Computed values

- SbPS3 (space group Pmn21): r2SCAN+D3(BJ) (remark: doubtful: the cell and its end members may not have kept one structure) ΔE_mix vs. Pnma Sb2S3 and Pnma P2S3 51.96 meV atom⁻¹